First-principles data

| crystal | space group | method | decrease in HSE06 E_g on switching to the FM configuration [eV] | FM-state bandgap (HSE06) [eV] |
|---|---|---|---|---|
| FeScF6 | R-3 | DFT-HSE06 | 0.26 | 5.35 |